Calculated properties

## InAlGaBP4 in Pm, No. 6
DFT-LDA results
excess enthalpy over a mechanical mixture of Amm2 GaAl2BP4 and Amm2 GaIn2BP4: 11.86 meV atom⁻¹